Calculated properties

We ran ωB97M-V/C-PCM//B3LYP-D4 on Sn-O bond breaking by acid hydrolysis (H3O⁺, aqueous) in the Sn(OH)2F-OSn(OH)3 cluster model of SnO2 (3 further explicit waters, etchant at 1 mol/L, hydrolysis) (remark: this method missed its lab check; the change with temperature is unreliable; the metal has fewer neighbors than in many solids, so may react far more easily than its film; the metal may hold too few waters; ωB97M-V's barriers on metals are below measured ones; forms with a further bridge, which can be much lower, were left out) and found that its log10 of the Eyring rate per bond in s⁻¹ (80 °C, 1 mol/L of etchant) is 5.5 and its log10 of the Eyring rate per bond in s⁻¹ (160 °C, 1 mol/L of etchant) is 6.8.

When a freestanding 1.75-nm-thick (0001)-oriented thin film of molybdenum monophosphide (space group P-6m2) (11 atomic layers, both faces Mo-terminated, with 5.5 H atoms/nm² adsorbed in an ordered layer on the top face) is calculated with RPBE on rescaled r²SCAN geometries (remark: not checked against measurements), the adsorption energy per H atom (against ½ H2, negative if bound, without zero-point energy) is -0.65 eV.